DFT results

Compound & Space group & Functional & Spectral extent of optical hyperbolicity [eV] & Average imaginary part of the interband relative permittivity (800–2500 nm) \\
\hline
MoRuRhIr & Pmmm & r2SCAN meta-GGA & 0.00 & 80 \\
1T-MoS$_2$ & - & r2SCAN+rVV10 & 0.00 & 28 \\